First-principles data

| crystal | system | functional | remark | net Mo growth per cycle (400 °C) [atoms/nm²] |
|---|---|---|---|---|
| molybdenum thermal ALD on Mo(110), precursor MoBr4, second reactant CH3CH2I, third reactant H2 | doses: 10 Pa for 2 s then 100 Pa for 10 s then 100 Pa for 10 s, with 5 s purges | a mean-field microkinetic model on RPBE//rev-vdW-DF2 (worse than guessing on published processes) | this model missed its lab check; etching, with solid Mo2C favoured; that may be false, as this functional puts deposition too far uphill; not yet steady; etching may be this functional's error | -0.73 |